At the rSCAN level, fcc iridium shows an average DOS within approximately ±0.4 eV of the Fermi level of 0.911 states/eV per atom.
According to GGA-PBEsol, Sc6Sb5Se (C2/m) has an average DOS within approximately ±0.4 eV of the Fermi level of 0.283 states/eV per atom, a Hill shear modulus of 40.93 GPa, a VRH-averaged elastic modulus E of 103.6 GPa, a Hill-averaged Poisson ratio of 0.266, a longitudinal wave velocity of the polycrystalline aggregate of 4.787 km/s and a transverse sound velocity vt of the polycrystalline aggregate of 2.702 km/s.
According to DFT-LDA, WTaSe3Te (P-6m2) has an average DOS within approximately ±0.4 eV of the Fermi level of 0.431 states/eV per atom.
At the GGA-PBEsol level, a neutral vanadium-on-Ni antisite defect in NiPt4V3 (Pmmm) (32-atom cell) shows an average DOS within approximately ±0.4 eV of the Fermi level of 0.974 states/eV per atom.
At the BEEF-vdW level, In-site Ni in InTi3S6 (R-3) (1 in 4) shows an average DOS within approximately ±0.4 eV of the Fermi level of 0.576 states/eV per atom.
At the GGA-PBEsol level, neutral H in an interstitial position in FeHgC4N4S4 (I-4) (28-atom cell) shows an average DOS within approximately ±0.4 eV of the Fermi level of 0.208 states/eV per atom, a near-EF spin polarization of -66.11 %, a total magnetic moment per cell of 8.998 Bohr magnetons and a maximum spin magnetic moment on a single atom of 3.289 Bohr magnetons.
At the DFT-LDA level, Ni4W3NbGe4 (Pm) shows an average DOS within approximately ±0.4 eV of the Fermi level of 0.480 states/eV per atom.
According to GGA-PBEsol, neutral C in an interstitial position in SnTi8 (I4/mmm) (27-atom cell) has an average DOS within approximately ±0.4 eV of the Fermi level of 1.199 states/eV per atom.
According to GGA-PBEsol, Fe4ZrCaSi4 (P4/mmm) has an average DOS within approximately ±0.4 eV of the Fermi level of 0.971 states/eV per atom.
According to HSE, neutral H in an interstitial position in WB4 (tungsten tetraboride) (P6_3/mmc) (40-atom cell) has an average DOS within approximately ±0.4 eV of the Fermi level of 0.071 states/eV per atom.
At the r²SCAN level, a neutral Ga-site vacancy in GaRuY (P-6m2) (36-atom cell) shows an average DOS within approximately ±0.4 eV of the Fermi level of 0.582 states/eV per atom.
According to r²SCAN, Al-site As (site 1 of 2) in D022 niobium trialuminide (1 in 27) has an average DOS within approximately ±0.4 eV of the Fermi level of 0.213 states/eV per atom.
According to GGA-PBEsol, a neutral La-site vacancy in YLaBC2 (I4mm) (25-atom cell) has an average DOS within approximately ±0.4 eV of the Fermi level of 0.256 states/eV per atom.
At the GGA-PBEsol level, a neutral Zn vacancy in Au10Zn2Bi (P-1) (26-atom cell) shows an average DOS within approximately ±0.4 eV of the Fermi level of 0.367 states/eV per atom.
According to r2SCAN+SOC, SrMgPt2Si2 (P-3m1) has an average DOS within approximately ±0.4 eV of the Fermi level of 0.365 states/eV per atom.
According to GGA-PBEsol, Ge-site Sn (next to 4 Ge and 4 Hf) in AgHfGe2 (P4/nmm) (1 in 16) has an average DOS within approximately ±0.4 eV of the Fermi level of 0.387 states/eV per atom.
At the GGA-PBEsol level, a neutral Ca interstitial in Ca5SbP2 (I4/mcm) (32-atom cell) shows an average DOS within approximately ±0.4 eV of the Fermi level of 0.277 states/eV per atom.
At the GGA-PBEsol level, Zn2Ag3 (C2/m) shows an average DOS within approximately ±0.4 eV of the Fermi level of 0.245 states/eV per atom.
At the r²SCAN level, neutral H in an interstitial position in InZrSb2 (Amm2) (24-atom cell) shows an average DOS within approximately ±0.4 eV of the Fermi level of 0.322 states/eV per atom.
At the GFN1-xTB (tight binding) level, a neutral W-site vacancy (next to 4 S and 2 Se) in W4NbS8Se2 (Cm) (30-atom cell) shows an average DOS within approximately ±0.4 eV of the Fermi level of 0.480 states/eV per atom.
At the DFT-LDA level, a neutral Ta-site vacancy (site 2 of 2) in TaTiCrC3 (Cm) (24-atom cell) shows an average DOS within approximately ±0.4 eV of the Fermi level of 0.430 states/eV per atom, a total magnetic moment per cell of 0.001 Bohr magnetons and a maximum spin magnetic moment on a single atom of 0.002 Bohr magnetons.
At the SG4 level, neutral Li in an interstitial position in ordered Sn0.5Si1.5GeC (Fmm2) (32-atom cell) (remark: doubtful: the cells may differ in a second way, such as a distortion that only some of them made, so their differences needn't come from the stated change) shows an average DOS within approximately ±0.4 eV of the Fermi level of 0.235 states/eV per atom.
According to r²SCAN, Ni-site Fe (next to 4 Mn and 8 Ni) in GaNi6Mn (P4/mmm) (1 in 24) has an average DOS within approximately ±0.4 eV of the Fermi level of 0.607 states/eV per atom, a near-EF spin polarization of -33.67 %, a total magnetic moment per cell of 28.95 Bohr magnetons and a maximum spin magnetic moment on a single atom of 3.605 Bohr magnetons.
According to rev-vdW-DF2, Te-site Bi (site 6 of 7) in ordered NbWSe0.5Te3.5 (P3m1) (1 in 21) has an average DOS within approximately ±0.4 eV of the Fermi level of 0.529 states/eV per atom.